Calculations on a Zn atom (bonded to 4 O; 2.42 Å from the defect) (the lower in coupling of 2 such) at an O vacancy holding two H (charge +2; as one H on metal and a hydroxyl; the missing O was bonded to 2 Ga and 1 Zn; nearest metals Ga at 1.8 Å, Zn at 1.9 Å, Ga at 2.4 Å, In at 2.8 Å and Zn at 3.6 Å) in amorphous InGaZnO4 cooled from the melt at 270 K/ps with LAK on r2SCAN geometries (remark: such values missed their lab check; a learned potential made the glass; includes a lasting rearrangement of the glass) yield a quadrupole coupling C_Q of ⁶⁷Zn of -14.4 MHz.